First-principles data

When the reaction O-Si(SiCl3)Cl2* + H2O2 → O-Si(SiCl3)Cl(OOH)* + HCl (co-reactant's ligand exchange; following O-H* + Si2Cl6 → O-Si(SiCl3)Cl2* + HCl; the grafted Si is bonded to one O of the surface; SiCl3 = trichlorosilyl) on α-cristobalite SiO₂(101) with a single-silanol surface concentration of 4.9 × 10¹⁴ cm⁻² (periodic cell with a 1.63 nm² cross section) is calculated with transition-state theory on HSE06-D3(BJ)//r2SCAN+rVV10 (remark: r2SCAN+rVV10 missed its lab check on barriers), the log10 of the rate constant of crossing the barrier in s⁻¹ (from the adsorbed state, 300 °C) is 4.2 and the log10 of the rate constant of crossing the barrier in s⁻¹ (from the adsorbed state, 400 °C) is 5.3.
When a Na-on-In substitution (Na_In) in InAl₇N₈ [Cm, No. 8] (ordered alloy) is calculated with DD-RSH-CAM, the transition level above valence band (+4/+1) is 0.49 eV, the transition level below conduction band (+4/+1) is 4.72 eV, the transition level above valence band (+1/0) is 1.48 eV, the transition level below conduction band (+1/0) is 3.73 eV, the transition level above valence band (0/-1) is 2.06 eV and the transition level below conduction band (0/-1) is 3.16 eV.
When an O atom (bonded to 3 Ga; 3.48 Å from the defect) at interstitial H (charge +1; as a hydroxyl; nearest metals Ga at 2.4 Å, Ga at 2.4 Å, Ga at 2.5 Å, Ga at 2.5 Å and Ga at 2.6 Å) in amorphous Ga2O3 is calculated with HSE06 on r2SCAN geometries (remark: such values missed their lab check; a learned potential made the glass), the quadrupole coupling C_Q of ¹⁷O is 6.98 MHz.
We ran DD-r2SCAN on Ge on Al's site next to Zr on Al's site in wurtzite AlN [P63mc] (in its lowest form at each charge) (remark: not checked against measurements) and found that its relaxation volume (charge -1, Fermi level at the valence band top) is 16.2 Å³, its relaxation volume (charge -1, Fermi level at the conduction band bottom) is 9.1 Å³, its slope of the formation energy with tensile biaxial strain in the (001) plane (charge -1, Fermi level at the valence band top) is -421 meV/%, its slope of the formation energy with tensile strain under uniaxial stress along [100] (charge -1, Fermi level at the valence band top, minimum over orientations) is -151 meV/% and its slope of the formation energy with tensile strain under uniaxial stress along [100] (charge -1, Fermi level at the valence band top, maximum over orientations) is -149 meV/%.
When F⁻ attack on a Si(OH)₂F-OSiH₃ cluster representing SiO₂ with Si–O bond rupture in aqueous medium (2 additional explicit H₂O, etchant at 1 mol L⁻¹, associative reaction path) is calculated with r2SCAN-D4/SMD//B3LYP-D4 (remark: this method missed its lab check), the Gibbs energy barrier at 25 °C (largest rise from the reactants or any minimum reached first) is 45.6 kJ/mol and the log10 of the Eyring rate per bond in s⁻¹ (25 °C, 1 mol/L of etchant) is 4.8.
When the Sn–W complex (Sn_Hf–W_Hf) in m-HfO₂ (charge 0, spin 1, about C1 symmetry, nucleus: Hf with 7 O at 2.04 to 2.25 Å, 3.41 Å from the atom with the most spin) is calculated with PBEsol on HSE06 geometries (remark: hardly checked against measurements for such a metal; the isotropic part lacks core polarization), the isotropic ¹⁷⁷Hf hyperfine coupling a is 7.19 MHz and the axial ¹⁷⁷Hf hyperfine coupling b (A∥ = a + 2b) is 0.22 MHz.
We ran RPBE on an O vacancy near the interface of SiO2 on relaxed Si0.25Ge0.75(001) (1.4 Å into the amorphous SiO2 from interface 1, total charge 0, reaction: Si-Si + H2 → Si-H + H-Si) (remark: one path at one site in one model; not checked against measurements) and found that its energy of the transition state relative to the neutral site alone and H2 in the gas is 2.80 eV.
When an O atom (neighbours Zn at 1.87 Å (which has 3 O), Zn at 1.95 Å (3 O), Zn at 1.98 Å (4 O); 3.16 Å from the defect) at an O vacancy with one H 2.0 Å away (charge 0; as H on metal; the missing O was bonded to 4 Zn; the metals nearest to the vacant site are Zn at 1.9 Å, Zn at 1.9 Å, Zn at 2.3 Å, Zn at 2.4 Å and Zn at 3.4 Å) in amorphous ternary oxide containing indium and zinc in a mole ratio of 1 to 5 is calculated with LAK on r2SCAN geometries (remark: a learned potential made the glass; it may ionize in a larger cell; this form is never the stable one in HSE06), the net s spin on the atom (in its PAW sphere) is 0.008 electrons and the net p spin on the atom (in its PAW sphere) is 0.061 electrons.
When a B-on-Mg substitution (B_Mg) in MgZn₃Se₄ [P4̄3m, No. 215] (ordered alloy) is calculated with DD-RSH-CAM (remark: a charge may not be stable; a further charge may be stable; this method missed its lab check), the highest stable charge is 1 e and the lowest stable charge is -1 e.
When the reaction WH2Cp2(g) + 13 O2(g) → W(s) + 10 CO2(g) + 6 H2O(g) is calculated with ωB97M(2) with measured sublimation enthalpies (remark: the same calculation in ωB97M-V missed its lab check), the reaction enthalpy at 298 K is -57.05 eV.
When an In atom (bonded to 5 O and 1 H; to 5 O without the defect; 2.15 Å from the defect) at an O vacancy with one H 3.5 Å away (charge -1; as H on metal; the missing O was bonded to 1 In, 1 Ga and 1 Zn; the metals nearest to the vacant site are Zn at 1.7 Å, In at 1.9 Å, In at 2.4 Å, Zn at 3.3 Å and In at 3.4 Å) in amorphous multicomponent oxide with In, Ga and Zn cations in a mole ratio of 2:1:2 is calculated with DFT-r2SCAN (remark: not checked against measurements; a learned potential made the glass; it may ionize in a larger cell; metals trap two of the electrons, and in HSE06 such forms are almost never as stable as charge +1; without the cell's charged background, about 0.2 eV higher per unit of positive charge; with the core hole its sign may differ), the initial-state In 1s binding-energy shift (relative to its element's mean in the defect-free film) is 0.10 eV and the initial-state In 1s binding-energy shift (relative to the same atom without the defect) is 0.31 eV.
When a Hf-on-W substitution (Hf_W) in WSi₂ [I4/mmm, No. 139] (chemical potentials bounded by the elemental phases or spontaneous vacancy formation, competing compounds not considered) is calculated with RPBE on r2SCAN geometries (remark: not checked against measurements; may not be converged with the cell's size), the solution energy (W-rich, Hf from bulk Hf) is 0.39 eV and the solution energy (Si-rich, Hf from bulk Hf) is -0.52 eV.
When Ti_1 on Fe(100) is calculated with RPBE (remark: functionals disagree on its spin), the distance to the nearest Fe atom (at its lowest site) is 2.44 Å, the height above the clean surface's outermost atom (at its lowest site) is 1.44 Å, the Bader charge (at its lowest site) is 0.69 e and the magnitude of its Hirshfeld spin moment (at its lowest site) is 1.53 μB.
We ran r2SCAN ΔSCF on r2SCAN+rVV10 geometries on an O atom (bonded to C, and to Ta of the surface) of intact adsorbed EtCOOH on distorted, bare (100) slab of cubic TaN (θ = 0.65 nm⁻²) (remark: not checked against measurements; the thin slab distorts; the surface is metastable, as it has a lower form; the slab is probably too thin, so it may be 0.4 eV off; at best metastable, as a reacted form is lower) and found that its core-level O 1s binding-energy shift (relative to O bonded to C in gaseous EtCOOH, after adding the adsorbate-free surface's work function) is -2.95 eV, its initial-state part of the O 1s shift (relative to O bonded to C in gaseous EtCOOH, after adding the adsorbate-free surface's work function) is -0.02 eV and its final-state (screening) part of the O 1s shift (relative to O bonded to C in gaseous EtCOOH, after adding the adsorbate-free surface's work function) is -2.93 eV.
We ran r2SCAN+rVV10 on a neutral Cd atom on Al's site in clean AlAs (110) facet (1.36 nm² slab cell) and found that its Bader charge of the Cd atom (in the top atomic layer) is 0.51 e, its Bader charge of the Cd atom (in the second atomic layer) is 0.50 e, its Bader charge of the Cd atom (in the third atomic layer) is 0.52 e, its Bader charge of the Cd atom (in the fourth atomic layer) is 0.53 e and its Bader charge of the Cd atom (in the sixth atomic layer) is 0.53 e.
We ran DFT-r2SCAN on an O atom (of a hydroxyl; neighbours Zn at 2.04 Å (which has 4 O), Zn at 2.05 Å (4 O), In at 2.21 Å (6 O); H at 1.005 Å; 1.01 Å from the defect) at interstitial H (charge +1; as a hydroxyl; nearest metals Zn at 2.3 Å, Zn at 2.4 Å, In at 2.7 Å, Zn at 2.9 Å and Zn at 3.2 Å) in amorphous ternary oxide containing indium and zinc in a mole ratio of 1 to 3 (remark: not checked against measurements; a learned potential made the glass; includes a lasting rearrangement of the glass; without the cell's charged background, about 0.2 eV higher per unit of positive charge; with the core hole its sign may differ) and found that its initial-state O 1s binding-energy shift (relative to its element's mean in the defect-free film) is 0.63 eV and its initial-state O 1s binding-energy shift (relative to the same atom without the defect) is 0.57 eV.